{"formula": "orthorhombic K2 Pt1 S2", "sg": "Cmc2_1", "xc": "HSE06", "calculated band gap [eV]": 2.4}
{"formula": "orthorhombic Cd1 Pb3 S3 Se1", "sg": "Pmmm", "xc": "HSE06", "formation energy [eV/atom]": -0.6}
{"formula": "tetragonal C1 Ti2", "sg": "P4_2/mnm", "xc": "HSE06", "density of states within about 0.2 eV of the Fermi level [states/eV per atom]": 0.445}
{"formula": "HfZr3STe7", "sg": "P3m1", "xc": "SCAN+rVV10", "calculated band gap [eV]": 0.0}
{"formula": "trigonal Be1 S5 Se3 Zn7", "sg": "P3m1", "xc": "AM05", "hole mass (harmonic mean over directions) [m_e]": 0.400}
{"formula": "orthorhombic Co3 In1 Mn2", "sg": "Cmmm", "xc": "PET-OMat-S (machine-learned potential)", "lowest optical phonon at the zone centre (negative if imaginary) [cm⁻¹]": 95.54}
{"formula": "monoclinic S4 Te1 Zr1", "sg": "P2/m", "case": "strained +1.8% in shear between [100] and [010]", "xc": "r2SCAN+D3(BJ)", "remark": "without LO-TO splitting", "highest zone-center phonon frequency [cm-1]": 318}
{"formula": "rhombohedral Al1 As3 In3 P1", "sg": "R3m", "case": "uniaxially strained by +3% along [1-100]", "xc": "HSE06", "lattice constant a [Å]": 4.291, "lattice constant c [Å]": 41.02, "density [g/cm³]": 4.874, "mean distance to the nearest neighbour [Å]": 2.546, "shortest distance from In to its first shell of neighbours [Å]": 2.554, "longest distance from In to its first shell of neighbours [Å]": 2.653}
{"formula": "tetragonal Al1 Ga1 In2 Te4", "sg": "I-42m", "xc": "r2SCAN", "density [g/cm³]": 5.562, "mean distance to the nearest neighbour [Å]": 2.775, "lattice constant a [Å]": 8.802, "lattice constant c [Å]": 6.448, "mean distance from the Te site to its 2 nearest neighbours [Å]": 2.628}
{"formula": "tetragonal Al1 Pt2 Ti3", "sg": "P4/mmm", "xc": "TM", "density of states within about 0.2 eV of the Fermi level [states/eV per atom]": 1.011}
{"formula": "orthorhombic Ce2 Ru2 Zn1", "sg": "Immm", "xc": "r2SCAN-L", "formation energy [eV/atom]": -0.4}
{"formula": "HfRuI6", "sg": "P-31m", "case": "+1.5% biaxial strain in the (0001) plane, other dimensions held", "xc": "HSE06+D3", "calculated smallest direct gap [eV]": 2.668, "energy relative to the unstrained cell [meV/atom]": 0.458, "mean in-plane stress, positive in tension [GPa]": 0.178}
{"formula": "trigonal In1 La1 Si2", "sg": "P-3m1", "case": "-4.5% biaxial strain in (11-20), no Poisson relaxation", "xc": "r2SCAN", "lowest optical phonon at the zone centre (negative if imaginary) [cm⁻¹]": 67.34}
{"formula": "tetragonal Be1 Pb1 Te4 Zn2", "sg": "P-42m", "xc": "PET-OMat-S (machine-learned potential)", "formation energy [eV/atom]": -0.3}
{"formula": "orthorhombic As2 Ga3 In1 Sb2", "sg": "Amm2", "xc": "r2SCAN", "lowest optical phonon at the zone centre (negative if imaginary) [cm⁻¹]": 38.39}
{"formula": "hexagonal Si2 Sr1", "sg": "P6_3mc", "xc": "PBEsol", "bulk modulus [GPa]": 61, "lab value": "Si2 Sr1 (Si2 Sr1 type, P4332): bulk modulus = 50.3 GPa"}